[r2SCAN+D3(BJ)] orthorhombic Sr2Cu3O5 (strontium copper oxide) (space group Cmmm, orthorhombic), (100) surface, 7.8 Å thin film: surface formation energy = 1.26 J/m²
[DFT (r2SCAN)] monoclinic Nb-W-Mo compound Nb2WMo6(001) surface (space group C2/m, monoclinic), 9.8 Å thin film: surface formation energy = 3.16 J/m²
[PET-OMAD-S (machine-learned potential)] BaSe3 (space group Cmcm), (001) surface, 11.7 Å film: surface formation energy = 0.20 J/m²
[DFT-PBEsol] orthorhombic Zr3SnN (zirconium tin nitride) (space group Cmcm, orthorhombic), (100) surface, 5.1 Å thin film: surface formation energy = 2.05 J/m²
[DFT (r2SCAN)] tetragonal Sr2CuCrO3S(100) surface (space group P4/nmm, tetragonal), 7.7 Å thin film: surface formation energy = 0.96 J/m²
[WC] trigonal Au-Ag-In compound Au3Ag3In2(11-20) surface (space group P3m1, trigonal), 4.4 Å thin film (remark: doubtful: it includes the strain energy of another functional's geometry): surface formation energy = 1.08 J/m²
[HISS] tetragonal Sc-Rh-In compound Sc4Rh5In(101) surface (space group P4/mmm, tetragonal), 12.6 Å thin film (remark: doubtful: it includes the strain energy of another functional's geometry): surface formation energy = 2.28 J/m²
[hybrid DFT (HSE06)] cubic Nb-W-Mo compound NbW2Mo(110) surface (space group F-43m, cubic), 6.7 Å thin film (remark: doubtful: it includes the strain energy of another functional's geometry): surface formation energy = 3.50 J/m²
[MACE-MPA-0 (machine-learned potential)] TiAl2 (space group I41/amd), (001) surface, 18.1 Å film: surface formation energy = 1.67 J/m²
[PET-MAD-S 1.6 (machine-learned potential)] orthorhombic Ti5Ge (titanium germanide) (space group Cmmm, orthorhombic), (100) surface, 7.8 Å thin film: surface formation energy = 1.95 J/m²
[PET-OMat-S (machine-learned potential)] AgIn (space group P6/mmm), (10-10) surface, 13.1 Å film: surface formation energy = 0.42 J/m²
[r2SCAN+SOC] tetragonal AgTlI2 (silver thallium iodide) (space group I4/mcm, tetragonal), (100) surface, 8.2 Å thin film (remark: doubtful: it includes the strain energy of another functional's geometry): surface formation energy = 0.14 J/m²
[DFT-PBEsol] Hg2Zn3S4Se (space group Cm), (010) surface, 5.9 Å film: surface formation energy = 0.39 J/m²
[sX-LDA] monoclinic InHBr(110) surface (space group C2/m, monoclinic), 12.7 Å thin film (remark: doubtful: it includes the strain energy of another functional's geometry): surface formation energy = 0.14 J/m²
[r2SCAN+rVV10] Na2SrCoO4 (space group I-4), (100) surface, 11.4 Å film (remark: doubtful: it includes the strain energy of another functional's geometry): surface formation energy = 0.92 J/m²
[PET-OMAD-S (machine-learned potential)] monoclinic ordered Mg0.4Cd0.6Te(100) surface (space group C2, monoclinic), 10.2 Å thin film: surface formation energy = 0.52 J/m²
[DFT (LDA)] Cd2OSe (space group Cmc21), (110) surface, 7.2 Å film (remark: doubtful: it includes the strain energy of another functional's geometry): surface formation energy = 0.54 J/m²
[DFT-PBEsol] rhombohedral Co-Ag-Sn compound Co2AgSn4(10-11) surface (space group R-3m, rhombohedral), 3.6 Å thin film: surface formation energy = 0.97 J/m²
[DFT (LDA)] CaSbF6 (space group R-3), (10-10) surface, 8.7 Å film (remark: doubtful: it includes the strain energy of another functional's geometry): surface formation energy = 0.44 J/m²
[r2SCAN+SOC] hexagonal Ca-Pt compound CaPt2(10-10) surface (space group P63/mmc, hexagonal), 4.6 Å thin film (remark: doubtful: it includes the strain energy of another functional's geometry): surface formation energy = 1.39 J/m²
[DFT (LDA)] tetragonal Mo-Co-Ni compound Mo2CoNi(100) surface (space group I4/mmm, tetragonal), 5.5 Å thin film (remark: doubtful: it includes the strain energy of another functional's geometry): surface formation energy = 3.26 J/m²
[DFT-PBEsol] hexagonal Zr-Au-In compound ZrAuIn(11-20) surface (space group P63mc, hexagonal), 6.9 Å thin film: surface formation energy = 1.64 J/m²
[PET-MAD-S 1.6 (machine-learned potential)] tetragonal Sr-Mg-La compound Sr4Mg5La(110) surface (space group P4/mmm, tetragonal), 5.7 Å thin film: surface formation energy = 0.53 J/m²
[DFT (r2SCAN)] tetragonal Sc-Ag-Ga compound Sc2AgGa2(100) surface (space group P4/mbm, tetragonal), 10.1 Å thin film: surface formation energy = 1.59 J/m²
[mBEEF] monoclinic Ta3MoAs3P(010) surface (space group Cm, monoclinic), 8.4 Å thin film (remark: doubtful: it includes the strain energy of another functional's geometry): surface formation energy = 2.34 J/m²
[DFT-PBEsol] monoclinic Rh-Sn compound Rh5Sn(010) surface (space group C2/m, monoclinic), 3.9 Å thin film: surface formation energy = 2.20 J/m²
[DFT (r2SCAN)] TaCrN (space group P31m), (10-10) surface, 13.1 Å film (remark: doubtful): surface formation energy = 1.88 J/m²
[rMS-RPBEl] Ta2Mo (space group I4/mmm), (110) surface, 11.3 Å film (remark: doubtful: it includes the strain energy of another functional's geometry): surface formation energy = 2.65 J/m²
[DFT (r2SCAN)] rhombohedral Co-Pt compound Co7Pt6(10-11) surface (space group R-3m, rhombohedral), 4.0 Å thin film: surface formation energy = 2.02 J/m²
[PBEsol+U] tetragonal Al2MoO6 (aluminum molybdenum oxide) (space group P42/mnm, tetragonal), (001) surface, 12.9 Å thin film (remark: doubtful: it includes the strain energy of another functional's geometry): surface formation energy = 1.53 J/m²
[HSEsol] monoclinic In-Sn compound In4Sn5(010) surface (space group C2/m, monoclinic), 9.6 Å thin film (remark: doubtful: it includes the strain energy of another functional's geometry): surface formation energy = 0.50 J/m²
[MACE-MPA-0 (machine-learned potential)] orthorhombic Au-Ga-Sn compound Au2GaSn2(110) surface (space group Cmc21, orthorhombic), 8.1 Å thin film: surface formation energy = 0.44 J/m²